{"formula": "m-hafnium oxide", "case": "H-Sr pair (H(i)–Sr(Hf)), net spin 1 μB at charge -2 and 0 μB at charge -3", "xc": "DD-r²SCAN", "remark": "one charge is never the lowest (negative U); the pair isn't bound at some charges; one vibration describes it poorly; the host also self-traps holes; such values missed their lab check", "free-to-bound emission linewidth at 0 K (hole capture in charge state -3) [eV]": 0.51}
{"formula": "the aqueous cleavage of the Si-H bond of Si(SiH3)(OH)2-H (a cluster model of silicon) by OH⁻", "case": "3 further explicit waters, etchant at 1 mol/L, an alternative to the lowest path found, associative path", "xc": "r²SCAN-D4/SMD//B3LYP-D4", "remark": "this method missed its lab check", "activation free energy at 25 °C (largest rise from the reactants or any earlier minimum) [kJ mol⁻¹]": 44.5}
{"formula": "bare C54-TiSi2(001)", "case": "tetrakis(dimethylamido)hafnium adsorbed on a full inhibitor layer of pyridine (bound by pyridine → C5H4N* + H*; 3.8 per nm²), less one molecule per cell,, 1.57 nm² cell, gas at 10 Pa", "xc": "transition-state theory on r²SCAN+rVV10", "remark": "not checked against measurements; the slab has a lower form; with estimated vibrations", "common logarithm of the fraction of sites occupied by the intact molecule at equilibrium at 250 °C, disregarding reactions": -6.9}
{"formula": "a-In-Ga-O (cation ratio In:Ga = 3:1)", "case": "Ga atom (bonded to 4 O; 3.38 Å from the defect) at an O vacancy holding two H (charge +2; as one H on metal and a hydroxyl; the missing O was bonded to 1 In and 2 Ga; nearest metals Ga at 1.7 Å, Ga at 2.2 Å, In at 2.4 Å, In at 3.2 Å and Ga at 3.4 Å)", "xc": "r²SCAN", "remark": "not checked against measurements; a learned potential made the glass; includes a lasting rearrangement of the glass; without the cell's charged background, about 0.2 eV higher per unit of positive charge; with the core hole its sign may differ", "Ga 1s binding energy shift without final-state effects, relative to the Ga average in the defect-free film [eV]": -0.11, "initial-state Ga 1s core-level binding energy shift relative to the same atom in the defect-free structure [eV]": 0.10}
{"formula": "α-germanium selenide", "sg": "Pnma", "case": "As substituting for Se", "xc": "r²SCAN+rVV10 with HSE06 band edges", "remark": "may be too deep; only probably shallow; this method missed its lab check", "transition level ε(0/-) measured from the VBM [eV]": 0.04, "transition level ε(0/-) measured down from the CBM [eV]": 1.31}
{"formula": "amorphous Ta2O5 with 4.7 OH per nm²", "case": "reaction [C2H5O]* + MoO2Cl2 → Cl* + [C2H5O]MoO2Cl at a full inhibitor layer of ethanol (bound by EtOH + OH* → C2H5O* + H2O; 4.7 per nm²), 1.27 nm² cell, gas at 10 Pa", "xc": "transition-state theory on ωB97M-V//r²SCAN+rVV10", "remark": "not checked against measurements; from a constrained structure, not a true saddle; one patch of a glass that a learned potential made; the adsorbed product is only the whole precursor, with a bridging ligand; the products lie above the transition state; the slab has a lower form; with estimated vibrations", "base-10 logarithm of the per-site net rate in s⁻¹ at 250 °C, assuming no competing reactions": 3.4, "base-10 logarithm of the per-site net rate in s⁻¹ at 400 °C, assuming no competing reactions": 3.0, "base-10 logarithm of the per-site net rate in s⁻¹ at 550 °C, assuming no competing reactions": 2.3}
{"formula": "aqueous-phase [Al(NO2)(H2O)5]2+", "case": "octahedral, singlet, ligand bound by 1 O; ligand, in any protonation state: nitrite", "xc": "ωB97M-V/SMD//B3LYP-D4 with no outer waters", "intrinsic atomic orbital (IAO) charge of the Al atom [e]": 1.53, "q_IAO(NO2 ligand) [e]": -0.64, "average IAO charge per water ligand [e]": 0.22, "intrinsic atomic orbital (IAO) charge of the most positive hydrogen [e]": 0.461}
{"formula": "Ga DB (As_2O back-bonded) near Al2O3/GaAs(001) with Ga termination", "case": "0.8 Å into the GaAs from interface 1, the upper cation-terminated (001) face of GaAs against Al2O3, total charge -1, reaction: Ga-H + H in a bond of the channel → bare Ga + H2", "xc": "HSE", "remark": "one path at one site in one model; the H2 is bound to the site; an end point may not be fully relaxed; the path dips below its start; not checked against measurements", "energy of the initial state relative to the neutral dangling bond alone, H2 in the gas and an electron at the conduction edge of GaAs [eV]": -0.50}
{"formula": "H-covered Si0.75Ge0.25(001)-2×1", "case": "reaction H* + H* → H2(g) (recombinative desorption) at the two atoms of one dimer (Si-H and Si-H), 2.41 nm² cell", "xc": "ωB97M-V//r²SCAN+rVV10 with a CCSD(T) cluster correction", "remark": "r2SCAN+rVV10 missed its lab check on barriers; one random arrangement of the alloy", "barrier height [eV]": 2.92, "reverse barrier height with respect to the products in their adsorbed state [eV]": 0.74}
{"formula": "aniline adsorbed on α-cristobalite SiO2(101) with 4.9 Si-CH3 per nm²", "case": "coverage 0.61 per nm², intact", "xc": "r²SCAN+rVV10", "smallest H-acceptor separation among adsorbate-donated N-H···O hydrogen bonds [Å]": 2.26}
{"formula": "InGaZnO4 (amorphous)", "case": "Zn atom (bonded to 4 O; 3.74 Å from the defect) at an O vacancy holding one H (charge -1; as H on metal; the missing O was bonded to 1 Ga and 2 Zn; nearest metals Zn at 1.9 Å, Ga at 2.0 Å, Zn at 2.1 Å, Ga at 2.6 Å and Zn at 2.9 Å)", "xc": "LAK on r²SCAN geometries", "remark": "such values missed their lab check; a learned potential made the glass; metals trap two of the electrons, and in HSE06 such forms are almost never as stable as charge +1; includes a lasting rearrangement of the glass", "⁶⁷Zn NQCC (C_Q) [MHz]": 23.3}
{"formula": "magnesium and hafnium co-doped zinc blende GaN, 12.5 at.% Mg and 12.5 at.% Hf on the cation sublattice", "case": "stress-free, one quasi-random Ga36Mg6Hf6N48 cell", "xc": "r²SCAN+rVV10", "mean Ga charge state from Bader partitioning, positive for electron loss [e]": 1.63, "mean Hf charge state from Bader partitioning, positive for electron loss [e]": 2.30, "mean Mg charge state from Bader partitioning, positive for electron loss [e]": 1.69, "mean N charge state from Bader partitioning, positive for electron loss [e]": -1.72}
{"formula": "the product complex of the gas-phase protolysis IrF6 + HCOOH → Ir(HCOO)F5 + HF", "case": "quartet", "xc": "ωB97M-V//ωB97X-D3(BJ)", "remark": "not checked against measurements; strong spin-orbit coupling is left out", "enthalpy minus the summed enthalpies of the isolated reactants, all at 298 K [kJ mol⁻¹]": -2.0}
{"formula": "transition state in the aqueous cleavage of the Al-O bond of Al(OH)2(H2O)-OSi(OH)3 (a cluster model of a silicate of Al) by water", "case": "3 further explicit waters, in pure water, hydrolysis; at this point: Al-O breaks", "xc": "ωB97M-V/SMD//B3LYP-D4", "Al-O Wiberg bond order (bond to the leaving group)": 0.11, "central Al atomic charge (IAO) [e]": 1.53, "leaving O atom charge (IAO) [e]": -0.87}
{"formula": "CO adlayer on the Sc/Si-terminated ScSi(010) surface (c < a < b)", "case": "1.16 nm² cell", "xc": "RPBE//rev-vdW-DF2", "remark": "not checked against measurements; the surface itself rearranges", "adsorption energy per adsorbate averaged over the adlayer, 10.3 per square nanometre, negative if bound [eV]": -0.51}
{"formula": "Ru(dmpd) adsorbed on Ru(10-15)", "case": "dmpd: 2,4-dimethylpentadienyl", "xc": "rev-vdW-DF2", "net atoms-in-molecules (AIM) charge of the adsorbate [e]": -0.36, "ΔΦ_ads at an area of 1.35 nm² per adsorbate [eV]": -0.60, "ω_max of the adsorbate (harmonic) [cm-1]": 3050}